reaction Ta(N(CH3)2)5* → Ta(CH3NCH2)(N(CH3)2)4* + H* on N-terminated ε-TaN(10-11); RPBE//rev-vdW-DF2 (remark: the reactant is unbound in this method, so this means little); activation barrier from the adsorbed reactant 0.48 eV
reaction chd* → cyclo[CH2CHCHCHCHCH]* + H* on Mo(110) precovered with 10.7 H per nm², 1.12 nm² cell, chd: 1,3-cyclohexadiene; optB88-vdW//rev-vdW-DF2 (remark: the same calculation in rev-vdW-DF2 missed its lab check on clean surfaces' barriers); activation barrier from the adsorbed reactant 0.24 eV; energy of the transition state less that on the clean surface, both relative to the gas 0.30 eV
Br loss from SiBr4* to give SiBr3* and Br* on the Si-terminated (210) facet of HfSi (axis convention b < c < a); RPBE//rev-vdW-DF2 (remark: the reactant is unbound in this method, so this means little); activation barrier from the adsorbed reactant 0.23 eV
dissociation of adsorbed HN(CH3)2 into N(CH3)2* and H* on Si-terminated TaSi2(10-12); optB88-vdW//rev-vdW-DF2 (remark: the same calculation in rev-vdW-DF2 missed its lab check); activation barrier from the adsorbed reactant 0.98 eV; energy of the transition state relative to the gas-phase reactant -0.23 eV
Mo(NH2)(CO)2* → Mo(NH)(CO)2* + H* on the Mo/N-terminated β-Mo2N(001) surface; r2SCAN+rVV10//rev-vdW-DF2 (remark: the same calculation in rev-vdW-DF2 missed its lab check; the surface itself rearranges); activation barrier from the adsorbed reactant 1.97 eV
SiF* dissociation to F* and Si* on CoSi(100) with mixed Co/Si termination; optB88-vdW//rev-vdW-DF2 (remark: the same calculation in rev-vdW-DF2 missed its lab check); activation barrier from the adsorbed reactant 0.66 eV
elementary step cyclo[CH(SiH)CHCHCHCH]* → c-C5H5* + SiH* on the silicon-terminated tetragonal MoSi2(112) surface; RPBE//rev-vdW-DF2 (remark: the surface itself rearranges; the saddle has no imaginary mode on a rigid slab); activation barrier from the adsorbed reactant 0.24 eV
reaction Ru(EtCp)(dmpd)* → Ru(dmpd)* + (EtCp)* on Ru(0001) precovered with 3.8 NH per nm², 1.59 nm² cell, dmpd: 2,4-dimethylpentadienyl; RPBE//rev-vdW-DF2 (remark: the saddle is mainly another motion than the bond's breaking; the reactant is unbound in this method, so this means little); activation barrier from the adsorbed reactant 1.31 eV
the reaction Al(C2H5)Cl2* → Al(C2H5)Cl* + Cl* on Al/Ni-terminated NiAl(110); optB88-vdW//rev-vdW-DF2 (remark: the same calculation in rev-vdW-DF2 missed its lab check; the saddle has no imaginary mode on a rigid slab); activation barrier from the adsorbed reactant 0.43 eV; energy of the transition state relative to the gas-phase reactant -1.26 eV
SiI2 transfer from adsorbed cyclo[CH(SiI2)CHCHCHCH] to the Si-terminated IrSi(011) surface (indexed with b < a < c) to leave adsorbed Cp; optB88-vdW//rev-vdW-DF2 (remark: the same calculation in rev-vdW-DF2 missed its lab check); activation barrier from the adsorbed reactant 0.72 eV
Al(CH3CH(CH2)CH3)2F* decomposition to Al(CH3CH(CH2)CH3)F* and CH3CH(CH2)CH3* on the Al-terminated (110) surface of Al3Ta; r2SCAN+rVV10//rev-vdW-DF2 (remark: the same calculation in rev-vdW-DF2 missed its lab check); activation barrier from the adsorbed reactant 0.62 eV; energy of the transition state relative to the gas-phase reactant -1.54 eV
SiH3CH3_ad → SiH2CH3_ad + H_ad on PtSi (011) (Si-terminated, axes b < a < c); r2SCAN+rVV10//rev-vdW-DF2 (remark: the same calculation in rev-vdW-DF2 missed its lab check); activation barrier from the adsorbed reactant 0.23 eV; energy of the transition state relative to the gas-phase reactant -0.10 eV
the reaction Cu(C2H5)* → Cu* + C2H5* on Al-terminated θ-CuAl2(001); r2SCAN+rVV10//rev-vdW-DF2 (remark: the same calculation in rev-vdW-DF2 missed its lab check); activation barrier from the adsorbed reactant 0.47 eV
dissociation of Rh(acac)2* into Rh(CH3C(O)CHC(CH2)O)(acac)* and H* on the Rh(211) surface, acac: acetylacetonate; r2SCAN+rVV10//rev-vdW-DF2 (remark: the same calculation in rev-vdW-DF2 missed its lab check; the slab's lower magnetic state isn't used); activation barrier from the adsorbed reactant 0.25 eV
cleavage reaction C2H2(a) → 2 CH(a) at the Ru/Si-terminated RuSi(110) surface (structure type CsCl); RPBE//rev-vdW-DF2; activation barrier from the adsorbed reactant 1.32 eV; energy of the transition state relative to the gas-phase reactant 0.21 eV
the reaction Zr(cyclo[CCHCHCHCH])* → Zr* + cyclo[CCHCHCHCH]* on Si-terminated ZrSi2(021) (axes c < a < b); rev-vdW-DF2 (remark: this method missed its lab check); activation barrier from the adsorbed reactant 2.36 eV
dissociation of adsorbed SiH3Cl into SiH2Cl* and H* on Si-terminated CoSi2(111); rev-vdW-DF2 (remark: this method missed its lab check; DFT didn't follow the whole path); activation barrier from the adsorbed reactant 0.33 eV; energy of the transition state relative to the gas-phase reactant 0.04 eV
bond scission of adsorbed SiH3SiH2 that gives SiH3* and SiH2* on the Si-terminated (111) surface of NiSi2; RPBE//rev-vdW-DF2; activation barrier from the adsorbed reactant 0.81 eV
dissociation of adsorbed SiCl2I into SiClI* and Cl* on Si-terminated Mo3Si(110); optB88-vdW//rev-vdW-DF2 (remark: the same calculation in rev-vdW-DF2 missed its lab check); activation barrier from the adsorbed reactant 0.34 eV
*CH2NC → *CHNC + *H over Ir(111); rev-vdW-DF2 (remark: this method missed its lab check); activation barrier from the adsorbed reactant 0.89 eV
decomposition of CH2CH* into C2H2* and H* over Ni/Si-terminated NiSi(010) (lattice constants ordered b < a < c); r2SCAN+rVV10//rev-vdW-DF2 (remark: the same calculation in rev-vdW-DF2 missed its lab check); activation barrier from the adsorbed reactant 0.81 eV
the reaction SiH2Br* → SiHBr* + H* on Si-terminated tetragonal WSi2(112); RPBE//rev-vdW-DF2 (remark: the surface itself rearranges); activation barrier from the adsorbed reactant 0.59 eV
*CH3C(CH)O → *CH3CCH + *O on the N/Ti-terminated TiN(100) facet; optB88-vdW//rev-vdW-DF2 (remark: the same calculation in rev-vdW-DF2 missed its lab check); activation barrier from the adsorbed reactant 1.49 eV
the reaction CH3CCHCCH* → CH2CCHCCH* + H* on Al/Co-terminated CoAl(110); optB88-vdW//rev-vdW-DF2 (remark: the same calculation in rev-vdW-DF2 missed its lab check); activation barrier from the adsorbed reactant 0.86 eV
CHCHC(ads) → CHC(ads) + CH(ads) on δ-Ni2Si(100) with Ni termination, axes b < a < c; optB88-vdW//rev-vdW-DF2 (remark: the same calculation in rev-vdW-DF2 missed its lab check); activation barrier from the adsorbed reactant 1.92 eV
the reaction CHNH* → HCN* + H* on Al-terminated RuAl(100); RPBE//rev-vdW-DF2 (remark: a much lower path may exist); activation barrier from the adsorbed reactant 1.83 eV
splitting of CHCCHCC* into CHCC* + CHC* on the mixed aluminum/iridium-terminated IrAl(110) surface; rev-vdW-DF2 (remark: this method missed its lab check); activation barrier from the adsorbed reactant 2.19 eV
CCC* + C* formation from the star isomer of C4* on the Si-terminated (10-12) surface of NbSi2, star-C4: three bare carbon atoms around a fourth; r2SCAN+rVV10//rev-vdW-DF2 (remark: the same calculation in rev-vdW-DF2 missed its lab check; the surface itself rearranges); activation barrier from the adsorbed reactant 0.99 eV
bond scission of adsorbed Ti(C2H4)(CH3)Cl2 that gives Ti(CH3)Cl2* and C2H4* on the Al-terminated (110) surface of Al3Ti; r2SCAN+rVV10//rev-vdW-DF2 (remark: the same calculation in rev-vdW-DF2 missed its lab check); activation barrier from the adsorbed reactant 0.65 eV
the reaction CH3C* → CH2C* + H* on Al/Sc-terminated Al3Sc(111); r2SCAN+rVV10//rev-vdW-DF2 (remark: the same calculation in rev-vdW-DF2 missed its lab check); activation barrier from the adsorbed reactant 0.68 eV
the reaction CCHCHCO* → CHCHC* + CO* on Ni(111); optB88-vdW//rev-vdW-DF2 (remark: the same calculation in rev-vdW-DF2 missed its lab check); activation barrier from the adsorbed reactant 0.63 eV
the reaction AlCl* → Al* + Cl* on Cu(111); RPBE//rev-vdW-DF2; activation barrier from the adsorbed reactant 1.37 eV; energy of the transition state relative to the gas-phase reactant -0.40 eV